Calculated properties

Formula & Space group & System & Method & Remark & Result \\
\hline
the aqueous cleavage of the Si-O bond of SiF3-OGe(OH)3 (a cluster model of SiGe's oxide) by water (helped by H3PO4) & - & 3 further explicit waters, etchant at 1 mol/L, associative path & ωB97M-V/C-PCM//B3LYP-D4 & this method missed its lab check; the change with temperature is unreliable & log10 of the Eyring rate per bond in s⁻¹ (80 °C, 1 mol/L of etchant) 3.5; log10 of the Eyring rate per bond in s⁻¹ (160 °C, 1 mol/L of etchant) 2.9 \\
amorphous Ga-Zn oxide (Ga:Zn = 2:1) & - & O atom (bonded to 2 Ga and 1 Zn; 3.50 Å from the defect) at an O vacancy holding one H (charge +1; as H on metal; the missing O was bonded to 2 Ga and 1 Zn; nearest metals Ga at 1.8 Å, Zn at 2.0 Å, Ga at 2.5 Å, Zn at 3.1 Å and Ga at 3.3 Å) & HSE06 on r2SCAN geometries & such values missed their lab check; a learned potential made the glass & quadrupole coupling C_Q of ¹⁷O 4.76 MHz \\
AlMe2Cl adsorbed on bare monoclinic WO3(001) & - & coverage 0.92 per nm², reacted: split into AlCH3Cl (on O and W) and CH3 (on O), 1 Al-C bond opened & RPBE-D3//r2SCAN+rVV10 & not checked against measurements; electrons probably enter the slab's conduction band, so it's sensitive to the cell and method; counts from the monomer, though the vapour can be largely dimers; other products may be lower & reactive adsorption energy from the gas (negative if exothermic) -1.56 eV \\
the aqueous conversion of [Cu(H3SiO4)(H2O)] (linear, singlet, ligand bound by 1 O, protonated at O ×3) to [Cu(H3SiO4)(H2O)2] (T-shaped, singlet, ligand bound by 1 O, protonated at O ×3) & - & balanced by liquid water; ligand, in any protonation state: silicate & ωB97M-V/SMD//B3LYP-D4 with 12 explicit outer waters and a learned potential's vibrations & not checked against measurements; unsure by about 10 kJ/mol & standard Gibbs energy change at 25 °C 4.0 kJ/mol \\
gas-phase dissociation Ge(CH2tBu)Cl3⁻ → GeCl3⁻ + CH2tBu & - & - & ωB97M-V//ωB97X-D3(BJ) & not checked against measurements & dissociation energy at 0 K 0.67 eV \\
an isolated pair of neutral Ne and Co atoms & - & lowest electronic state found, relative to the separate atoms & scalar-relativistic MP2 & not checked against measurements & interaction energy (0.45 Å apart) 730.2 eV; interaction energy (0.5 Å apart) 523.7 eV; interaction energy (0.6 Å apart) 289.6 eV; interaction energy (0.7 Å apart) 173.5 eV; interaction energy (0.8 Å apart) 108.9 eV; interaction energy (0.9 Å apart) 68.54 eV \\
Lu$_{3}$Cu$_{3}$Ga$_{8}$ & Immm & r2SCAN structure, axes a < b < c & HSE & - & mean Fermi velocity 5.97 ×10⁵ m/s \\
hydroxylated monoclinic HfO$_{2}$(001) (7.6 bridging OH per nm²) with adsorbed ZrCl$_{4}$ & - & coverage 0.95 per nm², intact & rev-vdW-DF2//r2SCAN+rVV10 & not checked against measurements & adsorption energy (negative if bound) -2.39 eV \\
gaseous TaCl5(AsH3) & - & name: (arsine)pentachlorotantalum & binary-encounter-Bethe (BEB) theory on Hartree-Fock orbitals with an ωB97M-V threshold & not checked against measurements; Hartree-Fock's electronic state may differ from DFT's & total electron-impact ionization cross section at 100 eV 22.3 Å²; total electron-impact ionization cross section at 200 eV 17.3 Å²; total electron-impact ionization cross section at 500 eV 9.92 Å²; total electron-impact ionization cross section at 1000 eV 5.95 Å² \\
aqueous conversion of [La(NO3)(H2O)7]²⁺ (square antiprismatic, singlet, ligand bound by 1 O) to [La(NO3)(H2O)7]²⁺ (capped square antiprismatic, singlet, ligand bound by 2 O) & - & ligand, in any protonation state: nitrate & r2SCAN-D4/SMD//B3LYP-D4 with no outer waters & not checked against measurements & standard Gibbs energy change at 25 °C -10.4 kJ/mol \\
lone molybdenum atom on a free-standing one-layer 1H-MoSe$_{2}$ membrane with a small pore of two neighbouring missing Se columns & - & - & HSE06+rVV10 on r2SCAN+rVV10 geometries & not checked against measurements; leaving the opening costs more & barrier to pass through the sheet from where it lands 1.05 eV \\
LiNbO$_{3}$ & R3c & LiNbO3-type structure, in compression along [0001], other stresses relaxed & r²SCAN & past the first instability in r2SCAN & volume change (at 27% compressive strain) -19.0 %; volume change (at 28% compressive strain) -20.3 %; volume change (at 28.5% compressive strain) -20.9 %; volume change (at 29% compressive strain) -21.5 %; volume change (at 29.5% compressive strain) -22.1 %; volume change (at 30% compressive strain) -22.6 % \\
electron-attachment-induced cleavage of vapor-phase MoO$_{2}$H$_{2}$ into neutral MoO$_{2}$H and the atomic hydrogen anion & - & - & B2GP-PLYP-D3(BJ)//ωB97X-D3(BJ) & not checked against measurements & thermochemical threshold energy at 0 K 2.49 eV \\
bare (0001)-oriented ruthenium surface & - & ordered monolayer of the thiol C12H10S (R-SH → RS* + ½ H2, R = biphenyl-4-yl) & rev-vdW-DF2 & this kind of calculation missed its lab check & packing density with the lowest energy per molecule (out of 3.17, 3.97 and 4.54) 3.97 molecules/nm² \\
NiCp2 adsorbed on Ni/Si-terminated NiSi(111) precovered with 2.6 H per nm² & - & 1.54 nm² cell & rev-vdW-DF2 & - & net Bader charge on the adsorbate -0.96 e; work function change on adsorption -0.47 eV; highest harmonic wavenumber of the adsorbate 3157 cm-1 \\
diamond cubic Si & Fd$\bar{3}$m & C-N pair (C$_{\mathrm{Si}}$–N$_{\mathrm{Si}}$), charge 0, spin 1/2, about C3v symmetry, nucleus: Si with 4 Si at 2.35 to 2.36 Å, 6.14 Å from the atom with the most spin, mean of 3 alike & HSE & sensitive to the k-mesh; the isotropic part lacks core polarization & isotropic ²⁹Si hyperfine coupling a -4.13 MHz; axial ²⁹Si hyperfine coupling b (A∥ = a + 2b) -1.05 MHz \\
gas-phase EI fragmentation pathway Ti(NH$_{2}$)$_{2}$ + e⁻ → [Ti(NH$_{2}$)]⁺ + NH$_{2}$ + 2e⁻ & - & - & B2GP-PLYP-D3(BJ)//ωB97X-D3(BJ) & not checked against measurements & thermochemical threshold energy at 0 K 10.28 eV \\
zinc-blende InP & F$\bar{4}$3m & Mg interstitial (Mg$_{\mathrm{i}}$), in the lowest form on its migration path & r²SCAN & this method missed its lab check & relaxation volume (charge +2, Fermi level at the valence band top) 19.5 Å³; relaxation volume (charge +2, Fermi level at the conduction band bottom) 46.8 Å³ \\
β-Si3N4 & P63/m & Au on Si's site, charge 0, spin 1/2, about C1 symmetry, nucleus: Si with 4 N at 1.69 to 1.74 Å, 1.69 Å from the atom with the most spin, the higher in isotropic coupling's size of 2 such & PBEsol on HSE06 geometries & the ground state is unsure & net spin on the atom (in its Voronoi cell) 0.005 electrons \\
Rh & Fm$\bar{3}$m & close-packed B-type step (triangular microfacet) on the (111) surface, unreconstructed, one layer high, from the vicinal (331) surface with terraces 5.4 Å wide & RPBE on rescaled PBEsol geometries & such dipoles came out smaller than the few measured ones & step dipole moment per period (positive if it lowers the work function) 0.164 D \\
the gas-phase dissociation Ta(vinyl)Cl4 → Ta(vinyl)Cl3 + Cl & - & - & ωB97M-V//ωB97X-D3(BJ) & not checked against measurements & bond dissociation energy at 0 K 3.68 eV \\
(001) surface of SnF$_{4}$ & - & ligand transfer F* + Al(CH3)3 → CH3* + AlF(CH3)2, which hands CH3 to a top Sn atom (originally bonded to 6 F), 1.65 nm² cell & r2SCAN+rVV10 & this method missed its lab check on barriers; a higher saddle may lie on the way; a lower path may exist; its electronic state is in doubt & activation barrier (from the adsorbed state) 0.29 eV \\
parallel vdW bilayer with the lower WSe$_{2}$ layer on AbA sites and the upper MoSe$_{2}$ layer on BcB sites & - & sites lettered from the bottom, anions in capitals, strained to a common lattice & HSE06 on r2SCAN+rVV10 geometries & not checked against measurements & theoretical band gap 1.71 eV \\
Ge–N bond cleavage in Ge(OH)$_{3}$-NHGe(OH)$_{3}$ (a cluster model of an oxidized germanium nitride surface) by OH⁻ in aqueous solution & - & 3 further explicit waters, etchant at 1 mol/L, associative path & ωB97M-V/C-PCM//B3LYP-D4 & this method missed its lab check; in ωB97M-V/SMD it lies below a neighboring minimum, so is no barrier from that side & Gibbs energy of the fourth transition state relative to the separated reactants (Ge-N breaks, 25 °C) -15.8 kJ/mol \\